## SnSi₃CGe₃ in R3m, No. 160
PBE results
unit-cell parameter a: 7.659 Å
c-axis length: 9.559 Å

## MgInAlO₄ in R3m, No. 160, substitutional Fe on the Mg site, 1 of 4 replaced
PBE results
unit-cell parameter a: 3.317 Å
c-axis length: 25.53 Å
average distance from the impurity site to the 4 nearest atoms: 2.002 Å
relative change in volume per atom: 0.596 %

## ilmenite CdSnO3 in R-3
PBE results
unit-cell parameter a: 5.556 Å
c-axis length: 15.28 Å
expt.: a = 5.453, c = 14.96 Å (ilmenite, 298 K)

## Mg5Se2Te3 in C2/m, In substituting for Mg (site 3 of 3), 1 in 15
r2SCAN results
unit-cell parameter a: 7.092 Å
b lattice parameter: 4.095 Å
c-axis length: 16.84 Å
average distance from the impurity site to the 6 nearest atoms: 2.977 Å
relative change in volume per atom: 1.489 %

## InGaS₃ in R32, No. 155, substitutional Cl on the S site (site 1 of 2), 1 of 18 replaced
PBEsol results
unit-cell parameter a: 6.386 Å
c-axis length: 17.24 Å
relative change in volume per atom: 1.942 %

## CoAuGe₂ in Pmn2₁, No. 31
PBE results
unit-cell parameter a: 3.641 Å
b lattice parameter: 5.736 Å
c-axis length: 6.147 Å
ρ_calc: 10.38 g/cm³
mean nearest-neighbour distance: 2.448 Å
minimum nearest-neighbour distance: 2.416 Å

## In₂PBr in Pmn2₁, No. 31
PBEsol results
unit-cell parameter a: 4.137 Å
b lattice parameter: 4.565 Å
c-axis length: 11.28 Å
ρ_calc: 5.309 g/cm³
mean nearest-neighbour distance: 2.628 Å
minimum nearest-neighbour distance: 2.510 Å

## Fe₆AlInC₂ in Fm3̄m, No. 225
PBEsol results
unit-cell parameter a: 7.521 Å

## CoNiGeSi in P21/m
PBE results
unit-cell parameter a: 5.248 Å
b lattice parameter: 3.277 Å
c-axis length: 5.947 Å
ρ_calc: 7.090 g/cm³
mean nearest-neighbour distance: 2.305 Å
conventional unit cell angle β: 90.44 °

## GeSi₂N₄ in Fd3̄m, No. 227
PBEsol results
unit-cell parameter a: 7.896 Å
ρ_calc: 4.988 g/cm³
mean nearest-neighbour distance: 1.872 Å
average bond length from Ge to its 4 closest atoms: 1.866 Å

## CaNiGeH in P4/nmm, Ga substituting for Ge, 25% Ga
PBEsol results
unit-cell parameter a: 3.918 Å
c-axis length: 7.676 Å
average distance from the impurity site to the 4 nearest atoms: 2.352 Å
relative change in volume per atom: 0.018 %

## Sc₂Y₂AlN₅ in R3m, No. 160
PBEsol results
unit-cell parameter a: 3.232 Å
c-axis length: 39.28 Å